First-principles data

Within MS0, Ag$_{2}$N$_{2}$C$_{2}$SO (Pm) (remark: doubtful: it includes the strain energy of another functional's geometry) is found to have an energy relative to the composition-weighted average of AgNCO and AgNCS in their P21/m forms of 29.7 meV per atom.